First-principles data

We ran LAK with a full core hole on r2SCAN geometries on an O atom (neighbours Zn at 1.97 Å (which has 4 O), In at 2.08 Å (5 O), In at 2.17 Å (6 O)) in amorphous InGaZnO₄ quenched at 3 K/ps (pristine structure from quench run 1, 1 eV line broadening, absolute energy scale set by the measured peak of ZnO) (remark: such values missed their lab check; a learned potential made the glass) and found that its onset of the O K-edge absorption (where the cross-section reaches 0.25 Mb) is 530.92 eV, its centroid of the O K-edge absorption (over 528 to 548 eV) is 538.30 eV, its peak energy of the O K-edge absorption (1st of 3 peaks) is 533.9 eV, its peak energy of the O K-edge absorption (2nd of 3 peaks) is 538.9 eV and its peak energy of the O K-edge absorption (3rd of 3 peaks) is 546.7 eV.